DFT results

AlNbO4 (space group P2_1/c), under 3 GPa
functional: PW91
remark: doubtful
average electron effective mass: 1.16 mₑ

LiAgCl2 (space group Pmn2_1)
functional: r2SCAN
average electron effective mass: 0.44 mₑ

La3NbO7 (space group Cmcm), ε_[100] = +1.2%, uniaxial
functional: r2SCAN
remark: doubtful
average electron effective mass: 1.55 mₑ

cristobalite-type BPO4 (space group I-4)
functional: PBEsol
average electron effective mass: 1.12 mₑ